Computed values

## Cu3Sc3SiSe8 (space group No. 81), -3.6% biaxial strain in the (001) plane, other dimensions held
HSE results
mean NN distance: 2.387 Å
minimum first-shell distance around Cu: 2.400 Å
longest Cu bond length in the first coordination shell: 2.422 Å